Computed values

isolated CO₂ molecule on free-standing 1L h-BN with an 16-atom pyrene-type pore whose 10 rim atoms are each bonded to one H, side-asymmetric relaxed defect, upper side defined by convention; RPBE-D3(0) on r2SCAN+rVV10 geometries (remark: r2SCAN+rVV10 missed its lab check on the few such cases measured; partly strain, at r2SCAN+rVV10's lattice constant); ΔE‡ for permeation from the upper-side physisorbed minimum: 0.046 eV